DFT results

Within N12, the neutral V_Ni defect (site 1 of 2) in monoclinic NiCoFeB3 (Cm) (36-atom supercell) is found to have a density of electronic states g(E) within roughly 0.4 eV on either side of the Fermi level of 0.501 states/eV per atom, a spin polarisation in the vicinity of the Fermi level of -4.21 %, a total magnetic moment per cell of 4.719 Bohr magnetons and a maximum site-projected spin moment of 0.968 Bohr magnetons.